Computed values

A C atom (bonded to 3 H and C) of intact adsorbed HexSH on adsorbate-free W (110) facet (coverage 0.88 per nm²) was studied in r2SCAN on r2SCAN+rVV10 geometries (remark: at best metastable, as a reacted form is lower), where its ground-state QTAIM charge of C equals -0.01 e, its Bader charge on C in the core-hole state, including the charge of the hole equals -1.11 e and its ΔN_Bader of the adsorbate (core-hole state minus ground state, overestimates charge transfer) equals 0.33. Within r2SCAN+rVV10, the reaction [C4H9O3P]H* + MoCl5 → [C4H9O3P]MoCl4* + HCl at a full inhibitor layer of butylphosphonic acid (bound by BuPO3H2 + OH* → PC4H10O3* + H2O; 5.4 per nm²), less one molecule per cell, on amorphous Al2O3 with 7.2 OH per nm² (1.11 nm² cell) (remark: not checked against measurements; a chelated product may be lower; one patch of a glass that a learned potential made; the reference layer relaxed to a lower form; the slab has a lower form) is found to have an overall energy change of reaction from isolated reactants to isolated products of -0.61 eV. Within rev-vdW-DF2, the reaction AlH3Br* → AlH2Br* + H* on Mo(110) is found to have a stretched Al-H bond length in the TS geometry (bond breaking) of 2.29 Å, a TS imaginary mode frequency with a frozen slab (absolute value) of 606 cm⁻¹, a q_ads(TS), net Bader charge of -0.82 e and a ZPVE correction to the forward barrier height of -0.02 eV. Within LAK, titanium monoboride (Pnma) (remark: not checked against measurements) is found to have a specific Sharvin conductance, (111) plane of 0.847 ×10¹⁵ S/m² and an average Sharvin conductance per unit area over all plane orientations of 0.711 ×10¹⁵ S/m².